Simulation summary

antiferrodistortive TiSrO3, F_{O} center (6-fold site), substitution level 1/24 / r²SCAN+D3(BJ) (remark: doubtful: the moment doesn't fit the electron count, so bands are partly filled on this k-mesh) / M_tot per cell 0.524 Bohr magnetons / maximum site-projected spin moment 0.074 Bohr magnetons
AlIn5N3P3 (No. 156), In_{P}^{×} center (site 3 of 3), 36-atom supercell, elemental reference states / hybrid DFT (HSE06) (remark: doubtful: it includes the strain energy of another functional's geometry) / E_f 4.2 eV
Sc3Se, slab model of the (001) surface, approximately 8 Å thick, with Er on the outermost Sc sites / DFT (PBEsol) / calculated bandgap 0.0 eV
Mn2As2O7 (C2/m), (110) surface, 10.4 Å film / PBEsol+SOC (remark: not the ground state) / magnetization M 0.9 μB/atom
AuLa4Br5(010) (No. 12), 8.1 Å thick layer / r²SCAN+SOC (remark: doubtful: it includes the strain energy of another functional's geometry) / surface energy 0.6 J/m2
SnCu3(11-20) (No. 194), 11.0 Å thick layer / DFT (r2SCAN) / vacuum work function 4.6 eV
PtCoRh4Al6 (Amm2) / DFT (PBEsol) / density of states within about 0.4 eV of the Fermi energy 0.355 states/eV per atom / excess enthalpy over a mechanical mixture of Cmmm PtCo5Al6 and Cmmm PtRh5Al6 9.028 meV/atom
Lu2AlNbO7 (Cm), neutral Lu vacancy, 33-atom cell, from the pure elements / DFT (PBEsol) / E_f 13.5 eV
Li2TeI6 (R-3), sheet, 2 layers / rVV10 / cleaving energy 0.3 J/m2
Cu5CoTi6 (No. 12) / DFT (PBEsol) / lowest zone-center optical phonon frequency (negative if imaginary) -66.41 cm-1
AlPtNb6 (No. 200), Zn_{Al} center, substitution level 1/4 / DFT-LDA / density of states within about 0.4 eV of the Fermi energy 1.161 states/eV per atom
Bi5SbS3Te6, two-dimensional structure / DFT (r2SCAN) (remark: doubtful) / VBM depth below vacuum 5.4 eV
Cr2V(010) (No. 63), 12.2 Å thick layer / DFT (PBEsol) / surface energy 3.3 J/m2
FeTaTi2(110) (No. 123), 12.6 Å thick layer / DFT (r2SCAN) / vacuum work function 4.3 eV
SnY2Te4 (No. 12) / DFT (r2SCAN) / lattice constant a 16.53 angstrom / b lattice parameter 4.410 angstrom / unit-cell parameter c 7.652 angstrom / D_calc 5.338 g/cm3 / mean nearest-neighbour distance 3.070 angstrom / cell angle beta (conventional cell) 115.8 °
NbRuCu4 (F-43m) / DFT (r2SCAN) / lattice constant a 6.714 angstrom
Al6NbTi (No. 123) / MACE-MPA-0 (machine-learned potential) / excess enthalpy over a mechanical mixture of Pm-3m TiAl3 and Pm-3m NbAl3 -9.672 meV/atom
ordered Sn0.5Ge0.5 (No. 160) / BEEF-vdW / density of states within about 0.4 eV of the Fermi energy 0.068 states/eV per atom
Zn6Cu5Pd (No. 65) / DFT (PBEsol) / formation energy from the elements -0.2 eV/atom
Hg2CdTe3(010) (No. 9), 20.7 Å thick layer / DFT (r2SCAN) / conduction band minimum below the vacuum level 4.6 eV
B2 AlIr (No. 221), W_{Ir} center, substitution level 1/16 / optB88-vdW (remark: doubtful: it includes the strain energy of another functional's geometry) / substitutional energy 2.4 eV
Sn3Br2I4 (No. 164), Li_{i}^{×} center, calculated in a cell of 36 atoms / optB86b-vdW (remark: doubtful) / M_tot per cell 0.004 Bohr magnetons / maximum site-projected spin moment 0.001 Bohr magnetons
Sr2Ca2FePtO8 (Amm2) / CHGNet 0.3.0 (machine-learned potential) / largest normal-mode wavenumber at the simulation cell's Brillouin-zone center 627.4 cm-1
ordered BaSn2.75Ge0.25 (No. 44) / DFT (r2SCAN) / formation energy from the elements -0.5 eV/atom
rock-salt GdP(110), 10.0 Å thick layer / DFT (r2SCAN) / surface energy 1.6 J/m2
ordered HfS0.25Se0.75Te (No. 6), V_{Se}^{×} center (site 2 of 3), calculated in a cell of 24 atoms / SCAN+rVV10 / density of states within about 0.4 eV of the Fermi energy 0.312 states/eV per atom
PNO (I212121), Si substituting for P, 1 in 12 / hybrid DFT (HSE06) / lattice constant a 4.517 angstrom / b lattice parameter 4.825 angstrom / unit-cell parameter c 7.115 angstrom / average distance from the dopant site to its 4 nearest neighbors 1.651 angstrom / per-atom volume change ΔV/V0 2.028 %
Al3B2As5(100) (No. 119), 3.7 Å thick layer / DFT (r2SCAN) / mean nearest-neighbour distance 2.181 angstrom / slab thickness between the outermost nuclei 3.823 angstrom / minimum nearest-neighbour distance 1.948 angstrom
Ba2YbTaO6 (I4/mmm), neutral Ba vacancy, 30-atom cell / PBEsol+SOC (remark: 4f moments left out) / M_tot per cell 1.991 Bohr magnetons / maximum site-projected spin moment 0.139 Bohr magnetons / largest absolute orbital contribution to an atom's magnetic moment 0.008 Bohr magnetons
FeCrSi (No. 216), Bi_{Si} center, substitution level 1/16 / r²SCAN+rVV10 (remark: doubtful: the moment doesn't fit the electron count, so bands are partly filled on this k-mesh) / M_tot per cell 0.778 Bohr magnetons / maximum site-projected spin moment 0.391 Bohr magnetons
Cu2Mg2Ca3P4 (No. 164), Ca_{Mg}^{×} center, 33-atom supercell, elemental reference states / DFT (r2SCAN) / E_f 0.4 eV
Al3B2P3As2 (R3m) / HSE12s (remark: doubtful: the step to a band edge, which was taken from another method's bands, may not hold here) / calculated largest spacing between adjacent energy levels near the Fermi level 1.374 eV / calculated energy gap between occupied and unoccupied states 1.374 eV